DFT results

formula  symmetry  case  theory  remark  formation enthalpy [eV]
Mg₃MnTe₄  P4̄m2  neutral H at an interstitial site (Hᵢ), 32 atoms per supercell, pure elements as reference  MACE-MPA-0 (machine-learned potential)  -  0.57
GeSiO₄  P2₁/c  neutral missing Si atom (v_Si), 36 atoms per supercell, pure elements as reference  PET-OMat-S (machine-learned potential)  -  13.82
TiCoNi₂Al₂  Amm2  neutral missing Ni atom (v_Ni) (next to 6 Al, 2 Co, 4 Ni and 2 Ti), 24 atoms per supercell, pure elements as reference  MACE-MPA-0 (machine-learned potential)  -  1.32
Si2N2O  Cmc21  neutral Si interstitial, 30-atom cell, from the pure elements  DFT (LDA)  doubtful: it includes the strain energy of another functional's geometry  4.88
Sb₄SSe₃I₄  Pm  neutral Se antisite on the I site (Se_I) (site 3 of 4), 24 atoms per supercell, pure elements as reference  SevenNet-0+D3(BJ) (machine-learned potential)  -  0.98
HfSnO₄  Cmmm  neutral missing Sn atom (v_Sn), +1.6% biaxial strain in the (100) plane ({110} in the parent tetragonal cell), 24-atom supercell, referenced to the pure elements  DFT (LDA)  doubtful: it includes the strain energy of another functional's geometry  12.29
BaMg₂Zn₂Si₃  P4̄m2  neutral missing Zn atom (v_Zn), 32 atoms per supercell, pure elements as reference  PBE+D3(BJ)  doubtful: it includes the strain energy of another functional's geometry  1.23
TaMoS₃Se  P3m1  neutral missing Mo atom (v_Mo), 24 atoms per supercell, pure elements as reference  optB88-vdW  doubtful: it includes the strain energy of another functional's geometry  6.39
In₂TeSe  P1  neutral Te antisite on the Se site (Te_Se) (site 4 of 4), 32 atoms per supercell, pure elements as reference  DFT (LDA)  doubtful: it includes the strain energy of another functional's geometry  0.28
ScBi₂AlO₆  R3  neutral missing Al atom (v_Al), 40 atoms per supercell, pure elements as reference  PET-OMat-S (machine-learned potential)  -  9.96
LaB6  Pm-3m  neutral B interstitial, 28-atom cell, La-rich  DFT-r2SCAN  -  5.09
Mg₂CdPI₂Cl  P4/mmm  neutral Cd antisite on the P site (Cd_P), 28 atoms per supercell, pure elements as reference  MACE-MPA-0 (machine-learned potential)  -  0.60
MgAg6Zn  P4/mmm  neutral Mg interstitial, 32-atom cell, from the pure elements  MACE-MPA-0 (machine-learned potential)  -  0.93
InAlPAs  P3m1  neutral Al antisite on the P site (Al_P) (next to 3 Al and 1 In), 36 atoms per supercell, pure elements as reference  DFT-PBEsol  doubtful  3.39
HfZr₃O₈  Pmm2  neutral missing O atom (v_O) (site 5 of 6), 24 atoms per supercell, pure elements as reference  DFT-PBEsol  -  6.00
Ti₂S₃Se  P3m1  neutral S antisite on the Se site (S_Se), 24 atoms per supercell, pure elements as reference  DFT (LDA)  -  -0.51